Calculated properties

TlAgZnF$_6$ (P$\bar{3}$1c, trigonal) | r2SCAN meta-GGA | average vibrational frequency of the thallium atoms: 109 1/cm | average vibrational frequency of the silver atoms: 83 1/cm | average vibrational frequency of the zinc atoms: 183 1/cm | average vibrational frequency of the fluorine atoms: 259 1/cm
wurtz-kesterite Li$_2$ZnGeSe$_4$ | r2SCAN meta-GGA | average vibrational frequency of the lithium atoms: 316 1/cm | average vibrational frequency of the zinc atoms: 142 1/cm | average vibrational frequency of the germanium atoms: 204 1/cm | average vibrational frequency of the selenium atoms: 140 1/cm
TiW$_7$ (P4/mmm, tetragonal) | r2SCAN meta-GGA | average vibrational frequency of the titanium atoms: 287 1/cm | average vibrational frequency of the tungsten atoms: 163 1/cm
K$_2$AgAuTe$_2$ (P$\bar{6}$m2, hexagonal) | r²SCAN+rVV10 | average vibrational frequency of the potassium atoms: 110 1/cm | average vibrational frequency of the silver atoms: 86 1/cm | average vibrational frequency of the gold atoms: 60 1/cm | average vibrational frequency of the tellurium atoms: 98 1/cm
C4H8BNaO4 (C2/c) | r²SCAN+rVV10 | average vibrational frequency of the sodium atoms: 191 1/cm | average vibrational frequency of the hydrogen atoms: 1696 1/cm | average vibrational frequency of the boron atoms: 869 1/cm | average vibrational frequency of the carbon atoms: 812 1/cm | average vibrational frequency of the oxygen atoms: 547 1/cm
KNOF$_2$ (Pnma, orthorhombic) | r2SCAN meta-GGA | average vibrational frequency of the potassium atoms: 133 1/cm | average vibrational frequency of the nitrogen atoms: 634 1/cm | average vibrational frequency of the oxygen atoms: 487 1/cm | average vibrational frequency of the fluorine atoms: 191 1/cm
CaBi2Ta2O9 (Cmc21) | r2SCAN meta-GGA | average vibrational frequency of the calcium atoms: 219 1/cm | average vibrational frequency of the bismuth atoms: 101 1/cm | average vibrational frequency of the tantalum atoms: 181 1/cm | average vibrational frequency of the oxygen atoms: 416 1/cm
Sc$_2$Te$_3$ (Fddd, orthorhombic) | r²SCAN+rVV10 | average vibrational frequency of the scandium atoms: 181 1/cm | average vibrational frequency of the tellurium atoms: 102 1/cm